{"compound": "Ge4Sn2SeTe5", "space_group": "Cm", "method": "r²SCAN", "remark": "doubtful", "mean electron mass [electron masses]": 0.22}
{"compound": "ScTlGeBr6", "space_group": "P312", "method": "SevenNet-l3i5 (machine-learned potential)", "bulk modulus [GPa]": 13}